Calculated properties

## SrYIn4O8 (R3m)
r²SCAN results
states at the Fermi level: 0.11 per eV per atom

## WRh4Pt4 (I4/mmm)
r²SCAN results
plasma frequency: 5.57 eV
rms Fermi velocity: 4.33 ×10⁵ m/s
resistivity times mean free path: 7.43 ×10⁻¹⁶ Ω m²
lowest plasma frequency: 5.45 eV
highest plasma frequency: 5.80 eV
resistivity times mean free path along best axis: 6.67 ×10⁻¹⁶ Ω m²

## Li3AgO3 (P42/mnm)
r2SCAN shifted to the HSE06 gap results
refractive index at long wavelengths: 2.19
electronic permittivity: 4.80
refractive index at 589 nm: 2.38
birefringence at long wavelengths: 0.656
birefringence at 589 nm: 0.845
Abbe number: 7.3

## Ce2SiCl2 (R-3m)
r2SCAN+rVV10 results
energy above hull: 19 meV/atom
cohesive energy: 5.01 eV/atom
density: 4.27 g/cm³

## Ce3Al4Si6 (P-3m1)
r²SCAN results
magnetisation: 0.13 T
spin polarisation at Fermi level: 21 %

## C2H3CuN4S (P21/c)
r2SCAN+rVV10 results
electrons per atom (filled shells, H 1s): 0.6
band centre from the valence band top (filled shells, H 1s): -6.30 eV
electrons per atom (filled shells, S 3p): 3.8
band centre from the valence band top (filled shells, S 3p): -4.75 eV

## Cr2AlC (chromium aluminium carbide) (R-3m)
r²SCAN results
mean Bader basin volume (Cr): 11.0 Å³
mean Bader basin volume (Al): 15.5 Å³
mean Bader basin volume (C): 9.9 Å³

## Ba2Ti4O9F2 (C2/m)
r²SCAN results
distance to the next valence band: 0.00 eV

## Sc7BiP5 (Cmcm)
r²SCAN results
field gradient Vzz (Bi): -22.5 ×10²¹ V/m²
field gradient's asymmetry (Bi): 0.42
quadrupole coupling size (Bi): 229 MHz
highest NQR line (Bi): 37.6 MHz

## Ta2Ru5AlB2 (P4/mbm)
r²SCAN results
formation energy: -0.66 eV/atom

## Rb3Ac3PuO8 (R-3m)
r2SCAN+U results
other spins edge below the valence band top: 1.03 eV
other spins edge above the conduction band bottom: 0.63 eV

## C10H16N6NiO6 (P21/c)
r2SCAN+rVV10 results
mean electron effective mass: 6.90 m_e